Computed values

compound, system, functional, remark, result
amorphous In-Ga mixed oxide with a molar In-to-Ga ratio of 2:1, "O atom (bonded to 2 In and 1 Ga; to 3 In and 1 Ga without the defect; 3.60 Å from the defect) at interstitial H (charge -1; as a hydroxyl; nearest metals In at 2.5 Å, Ga at 2.6 Å, In at 2.6 Å, In at 2.7 Å and In at 3.3 Å)", HSE06 on r²SCAN geometries, "such values missed their lab check; a learned potential made the glass; metals trap two of the electrons, and in HSE06 such forms are almost never as stable as charge +1", ¹⁷O quadrupole coupling constant (C_Q) 4.52 MHz
amorphous In-Zn oxide (In:Zn = 2:1), "O atom (bonded to 4 In; 3.31 Å from the defect) at interstitial H (charge +1; as a hydroxyl; nearest metals Zn at 2.4 Å, In at 2.8 Å, In at 2.8 Å, In at 2.9 Å and In at 3.2 Å)", LAK on r²SCAN geometries, "such values missed their lab check; a learned potential made the glass; the sign means little, as η is near 1", ¹⁷O quadrupole coupling constant (C_Q) -1.73 MHz
amorphous In-Ga-Zn oxide (In:Ga:Zn = 5:1:3), "O atom (neighbours Zn at 1.95 Å (which has 4 O), In at 2.10 Å (5 O), In at 2.20 Å (5 O), In at 2.37 Å (6 O); 1.8 Å from the defect) at an O vacancy (charge +2; the missing O was bonded to 2 In and 2 Zn; nearest metals Zn at 1.8 Å, Zn at 2.0 Å, In at 2.4 Å, In at 2.4 Å and Ga at 3.1 Å)", r2SCAN meta-GGA, "such values missed their lab check; a learned potential made the glass; includes a lasting rearrangement of the glass; the sign means little, as η is near 1", ¹⁷O quadrupole coupling constant (C_Q) -1.44 MHz; EFG asymmetry parameter η 0.83
amorphous Ga-Zn mixed oxide with a molar Ga-to-Zn ratio of 1:5, "O atom (bonded to 1 Ga and 2 Zn at 1.85 to 1.98 Å), defect-free quenched configuration #5", LAK on r²SCAN geometries, such values missed their lab check; a learned potential made the glass, ¹⁷O quadrupole coupling constant (C_Q) 4.77 MHz